Simulation summary

Q: What does PBE+U give for the yttrium cobalt manganese oxide Y2CoMnO6 in P21/c, no. 14?
A: The magnetic moment is 0.60 Bohr magnetons per atom.

Q: What does PBEsol give for the cesium cobalt zinc chloride Cs6CoZnCl10 in I-42m, no. 121 (uniaxial [110] strain of -0.8%)?
A: The maximum local spin moment is 2.380 Bohr magnetons, the strain energy Es is 0.174 meV/atom and the σ_uniaxial (tensile > 0) is -0.144 GPa.

Q: What does PBEsol give for RbSbF6 in R-3 (on the lattice of CsSbF6)?
A: The nearest-neighbor distance averaged over all atoms is 2.055 Å and the mean Rb-site bond distance (CN = 12) is 3.179 Å.

Q: What does r2SCAN give for a freestanding sheet of ordered W0.5Mo0.5Se2?
A: The E_vac − E_VBM is 5.44 eV.

Task: estimate the rigid-ion Morse (force field) result for MgZnO2 in Cm (+2% uniaxial strain along [100], other dimensions held).
Answer: strain energy Es 2.467 meV/atom and σ_uniaxial (tensile > 0) 3.272 GPa

Task: estimate the PBEsol result for Pb2HfTiO6 in R3m.
Answer: ΔEf -2.51 eV atom⁻¹

In the lab, unstrained Fe3Ga (Fm-3m) shows an ordered moment of 2.18 μB (for Fe, 298 K, site D).
Q: What does LDA give for L12 Fe3Ga (uniaxial [001] strain of +3%)?
A: The density of electronic states g(E) within roughly 0.2 eV on either side of the Fermi level is 0.642 states/eV per atom, the mean Fermi speed is 2.562 10⁵ m/s, the spin polarization ratio near the Fermi energy is -4.01 % and the maximum local spin moment is 2.226 Bohr magnetons.

Q: What does PBE give for the magnesium zinc oxide Mg5ZnO6 in C2/m, no. 12 (biaxially strained by +2% in the (001) plane, cell otherwise fixed)?
A: The calculated minimum vertical band gap is 3.399 eV.

Task: estimate the HSE06@PBE result for ordered Cs0.5K0.5F in P4/mmm, no. 123 (cell parameters taken from CsRbF2).
Answer: calculated minimum vertical band gap 6.943 eV

Task: estimate the PBE result for a freestanding sheet of molybdenum zirconium tantalum telluride MoZrTaTe6.
Answer: E_vac − EF 4.63 eV

Q: What does WC give for fcc platinum?
A: The density of electronic states g(E) within roughly 0.2 eV on either side of the Fermi level is 1.783 states/eV per atom and the mean Fermi speed is 4.367 10⁵ m/s.

Task: estimate the PBEsol result for ordered Sc0.5In0.5N in P4/mmm, no. 123 (uniaxial [110] strain of +3.6%).
Answer: strain energy Es 11.19 meV/atom and σ_uniaxial (tensile > 0) 7.911 GPa

Task: estimate the PBE+U result for the magnesium cobalt fluoride Mg3CoF8 in Cmmm, no. 65 (+2% (100) biaxial strain).
Answer: magnetic moment 0.25 Bohr magnetons per atom

Task: estimate the PBE result for the tin zirconium selenide SnZrSe4 in I-4, no. 82 (+1% (001) biaxial strain).
Answer: orientationally averaged effective hole mass (harmonic average) 0.956 mₑ, strain energy Es -0.005 meV/atom and ⟨σ∥⟩ (tension positive) 0.071 GPa

Q: What does PET-MAD-S 1.6 (machine-learned potential) give for ordered Sb0.5P1.5Ga0.5Al0.5 in Imm2, no. 44 (remark: without LO-TO splitting)?
A: The highest-frequency Γ mode without LO–TO splitting is 413 cm⁻¹.

Task: estimate the r2SCAN result for the barium tin titanium oxide Ba2SnTiO6 in P4/mmm, no. 123.
Answer: mean atomic volume 13.4 Å³/atom